Calculated properties

At the r2SCAN shifted to the HSE06 gap level, Rb3Ho(BO3)2 (P-3m1) shows a refractive index in the long-wavelength limit of 1.65, an electronic dielectric constant of 2.71, a refractive index at a wavelength of 589 nm of 1.66, a long-wavelength birefringence of 0.042, a 589 nm birefringence of 0.044 and a reciprocal dispersive power of 58. At the r2SCAN+U shifted to the HSE06 gap level, PbMgNiF6 (P-31c, No. 163) shows a refractive index in the long-wavelength limit of 1.57, an electronic dielectric constant of 2.48, a refractive index at a wavelength of 589 nm of 1.59, a long-wavelength birefringence of 0.006, a 589 nm birefringence of 0.006 and a reciprocal dispersive power of 50. According to r2SCAN shifted to the HSE06 gap, PuOsH5 (Cmcm) has a refractive index in the long-wavelength limit of 2.73, an electronic dielectric constant of 7.44, a refractive index at a wavelength of 589 nm of 2.95, a long-wavelength birefringence of 0.186, a 589 nm birefringence of 0.228 and an E_onset (direct absorption, α = 1/μm) of 2.36 eV. According to r2SCAN+U shifted to the HSE06 gap, Ba2CuMnAl2F14 (C2/c, No. 15) has a refractive index in the long-wavelength limit of 1.48, an electronic dielectric constant of 2.18, a refractive index at a wavelength of 589 nm of 1.49, a long-wavelength birefringence of 0.028, a 589 nm birefringence of 0.033 and a reciprocal dispersive power of 89. According to r2SCAN shifted to the HSE06 gap+SOC, FrNa5As2 (Immm) has a refractive index in the long-wavelength limit of 2.88, an electronic dielectric constant of 8.30, a refractive index at a wavelength of 589 nm of 2.95, a long-wavelength birefringence of 0.120, a 589 nm birefringence of 0.531 and an E_onset (direct absorption, α = 1/μm) of 0.44 eV. At the r2SCAN+U shifted to the HSE06 gap level, Zn2Fe3CrO8 (R-3m, No. 166) shows a refractive index in the long-wavelength limit of 2.13, an electronic dielectric constant of 4.52, a refractive index at a wavelength of 589 nm of 2.21, a long-wavelength birefringence of 0.011, a 589 nm birefringence of 0.018 and a reciprocal dispersive power of 16. At the r2SCAN+rVV10 shifted to the HSE06 gap level, KAuSe2 (P4/mbm, No. 127) shows a refractive index in the long-wavelength limit of 2.79, an electronic dielectric constant of 7.81, a refractive index at a wavelength of 589 nm of 3.59, a long-wavelength birefringence of 0.776, a 589 nm birefringence of 1.422 and an E_onset (direct absorption, α = 1/μm) of 2.11 eV. At the r2SCAN+rVV10 shifted to the HSE06 gap level, C10H18N2S2 (C2/c, No. 15) shows a refractive index in the long-wavelength limit of 1.77, an electronic dielectric constant of 3.13, a refractive index at a wavelength of 589 nm of 1.84, a long-wavelength birefringence of 0.282, a 589 nm birefringence of 0.366 and an E_onset (direct absorption, α = 1/μm) of 2.77 eV. At the r2SCAN+rVV10 shifted to the HSE06 gap level, Pb5S2I6 (C2/m, No. 12) shows a refractive index in the long-wavelength limit of 2.66, an electronic dielectric constant of 7.06, a refractive index at a wavelength of 589 nm of 2.92, a long-wavelength birefringence of 0.110, a 589 nm birefringence of 0.142 and an E_onset (direct absorption, α = 1/μm) of 2.83 eV. According to r2SCAN shifted to the HSE06 gap, CsTl2Cu2F7 (Immm) has a refractive index in the long-wavelength limit of 1.74, an electronic dielectric constant of 3.02, a refractive index at a wavelength of 589 nm of 1.77, a long-wavelength birefringence of 0.100, a 589 nm birefringence of 0.115 and a reciprocal dispersive power of 30. According to r2SCAN shifted to the HSE06 gap, LaNpN3 (Pnma, No. 62) has a refractive index in the long-wavelength limit of 3.07, an electronic dielectric constant of 9.40, a refractive index at a wavelength of 589 nm of 3.51, a long-wavelength birefringence of 0.109, a 589 nm birefringence of 0.148 and an E_onset (direct absorption, α = 1/μm) of 2.27 eV. At the r2SCAN+rVV10 shifted to the HSE06 gap level, C18H14CuN8O8S2 (P-1, No. 2) shows a refractive index in the long-wavelength limit of 1.83, an electronic dielectric constant of 3.34, a refractive index at a wavelength of 589 nm of 1.89, a long-wavelength birefringence of 0.352, a 589 nm birefringence of 0.388 and a reciprocal dispersive power of 16. At the r2SCAN+U shifted to the HSE06 gap level, MnSeO3 (Pnma) shows a refractive index in the long-wavelength limit of 1.98, an electronic dielectric constant of 3.93, a refractive index at a wavelength of 589 nm of 2.02, a long-wavelength birefringence of 0.142, a 589 nm birefringence of 0.151 and a reciprocal dispersive power of 33. At the r2SCAN shifted to the HSE06 gap level, Sr2CdZrS5 (Cmc21, No. 36) shows a refractive index in the long-wavelength limit of 2.46, an electronic dielectric constant of 6.03, a refractive index at a wavelength of 589 nm of 2.70, a long-wavelength birefringence of 0.109, a 589 nm birefringence of 0.248 and an E_onset (direct absorption, α = 1/μm) of 2.28 eV. At the r2SCAN+rVV10 shifted to the HSE06 gap level, C10H8CoN8O2 (P-1) shows a refractive index in the long-wavelength limit of 1.86, an electronic dielectric constant of 3.44, a refractive index at a wavelength of 589 nm of 1.93, a long-wavelength birefringence of 0.520, a 589 nm birefringence of 0.607 and a reciprocal dispersive power of 14. According to r2SCAN+rVV10 shifted to the HSE06 gap, tetragonal CsPb2Br5 has a refractive index in the long-wavelength limit of 2.16, an electronic dielectric constant of 4.65, a refractive index at a wavelength of 589 nm of 2.25, a long-wavelength birefringence of 0.082, a 589 nm birefringence of 0.099 and a reciprocal dispersive power of 16. According to r2SCAN shifted to the HSE06 gap, ordered Rb1.5K0.5ZnSn (Pm, No. 6) has a refractive index in the long-wavelength limit of 3.06, an electronic dielectric constant of 9.34, a refractive index at a wavelength of 589 nm of 4.27, a long-wavelength birefringence of 0.606, a 589 nm birefringence of 1.566 and an E_onset (direct absorption, α = 1/μm) of 1.00 eV. According to r2SCAN+rVV10 shifted to the HSE06 gap, C7H5FN2S (P21/c, No. 14) has a refractive index in the long-wavelength limit of 1.90, an electronic dielectric constant of 3.62, a refractive index at a wavelength of 589 nm of 1.97, a long-wavelength birefringence of 0.431, a 589 nm birefringence of 0.499 and a reciprocal dispersive power of 17. At the r2SCAN+rVV10 shifted to the HSE06 gap level, Sr2Sb2O2Te3 (C2/m, No. 12) shows a refractive index in the long-wavelength limit of 3.91, an electronic dielectric constant of 15.3, a refractive index at a wavelength of 589 nm of 3.99, a long-wavelength birefringence of 2.048, a 589 nm birefringence of 2.600 and an E_onset (direct absorption, α = 1/μm) of 1.07 eV. According to r2SCAN+rVV10 shifted to the HSE06 gap, Hf(HPO3)2 (P-3, No. 147) has a refractive index in the long-wavelength limit of 1.68, an electronic dielectric constant of 2.83, a refractive index at a wavelength of 589 nm of 1.70, a long-wavelength birefringence of 0.057, a 589 nm birefringence of 0.059 and a reciprocal dispersive power of 58. Measurements on Tl3AsSe3 (R3m) find a refractive index of 3.15 (single crystal, at 3390 nm, light polarisation listed as perpendicular, [100] acoustic wave). At the r2SCAN+rVV10 shifted to the HSE06 gap level, Tl3AsSe3 (R3m) shows a refractive index in the long-wavelength limit of 3.25, an electronic dielectric constant of 10.6, a refractive index at a wavelength of 589 nm of 3.92, a long-wavelength birefringence of 0.195, a 589 nm birefringence of 0.027 and an E_onset (direct absorption, α = 1/μm) of 1.30 eV. According to r2SCAN shifted to the HSE06 gap, CsSmO2 (P63/mmc, No. 194) has a refractive index in the long-wavelength limit of 1.93, an electronic dielectric constant of 3.72, a refractive index at a wavelength of 589 nm of 1.97, a long-wavelength birefringence of 0.056, a 589 nm birefringence of 0.058 and a reciprocal dispersive power of 35. According to r2SCAN+rVV10 shifted to the HSE06 gap, VN3S2Cl2 (P-1) has a refractive index in the long-wavelength limit of 2.43, an electronic dielectric constant of 5.89, a refractive index at a wavelength of 589 nm of 2.48, a long-wavelength birefringence of 0.610, a 589 nm birefringence of 1.165 and an E_onset (direct absorption, α = 1/μm) of 1.71 eV. At the r2SCAN+rVV10 shifted to the HSE06 gap level, YPuBr6 (C2, No. 5) shows a refractive index in the long-wavelength limit of 1.78, an electronic dielectric constant of 3.16, a refractive index at a wavelength of 589 nm of 1.81, a long-wavelength birefringence of 0.044, a 589 nm birefringence of 0.050 and a reciprocal dispersive power of 39. According to r2SCAN+rVV10 shifted to the HSE06 gap, ordered LaSe1.75S0.25 (P1, No. 1) has a refractive index in the long-wavelength limit of 3.28, an electronic dielectric constant of 10.7, a refractive index at a wavelength of 589 nm of 3.98, a long-wavelength birefringence of 0.873, a 589 nm birefringence of 1.588 and an E_onset (direct absorption, α = 1/μm) of 1.72 eV. According to r2SCAN+rVV10 shifted to the HSE06 gap, C4H4BrKN2O3 (P21/c, No. 14) has a refractive index in the long-wavelength limit of 1.69, an electronic dielectric constant of 2.85, a refractive index at a wavelength of 589 nm of 1.72, a long-wavelength birefringence of 0.217, a 589 nm birefringence of 0.234 and a reciprocal dispersive power of 34. According to r2SCAN shifted to the HSE06 gap, Bi2ZnZrO6 (R3, No. 146) has a refractive index in the long-wavelength limit of 2.29, an electronic dielectric constant of 5.25, a refractive index at a wavelength of 589 nm of 2.37, a long-wavelength birefringence of 0.063, a 589 nm birefringence of 0.077 and a reciprocal dispersive power of 22. According to r2SCAN+rVV10 shifted to the HSE06 gap, Ca2InGaTe5 (Cmc21) has a refractive index in the long-wavelength limit of 3.13, an electronic dielectric constant of 9.83, a refractive index at a wavelength of 589 nm of 3.44, a long-wavelength birefringence of 0.333, a 589 nm birefringence of 0.255 and an E_onset (direct absorption, α = 1/μm) of 1.30 eV. According to r2SCAN+U shifted to the HSE06 gap, MgCoMn3O8 (C2/m, No. 12) has a refractive index in the long-wavelength limit of 2.21, an electronic dielectric constant of 4.88, a refractive index at a wavelength of 589 nm of 2.31, a long-wavelength birefringence of 0.340, a 589 nm birefringence of 0.385 and a reciprocal dispersive power of 16. According to r2SCAN+rVV10 shifted to the HSE06 gap, Na3La2NdTe6 (C2/m, No. 12) has a refractive index in the long-wavelength limit of 2.60, an electronic dielectric constant of 6.76, a refractive index at a wavelength of 589 nm of 2.95, a long-wavelength birefringence of 0.146, a 589 nm birefringence of 0.238 and an E_onset (direct absorption, α = 1/μm) of 2.73 eV. According to r2SCAN shifted to the HSE06 gap, FrHPO3F (P-1) has a refractive index in the long-wavelength limit of 1.53, an electronic dielectric constant of 2.35, a refractive index at a wavelength of 589 nm of 1.54, a long-wavelength birefringence of 0.073, a 589 nm birefringence of 0.075 and a reciprocal dispersive power of 80. At the r2SCAN shifted to the HSE06 gap level, Sr2Cu3O5 (Cmmm, No. 65) shows a refractive index in the long-wavelength limit of 2.38, an electronic dielectric constant of 5.65, a refractive index at a wavelength of 589 nm of 2.62, a long-wavelength birefringence of 0.899, a 589 nm birefringence of 1.252 and a reciprocal dispersive power of 6.1.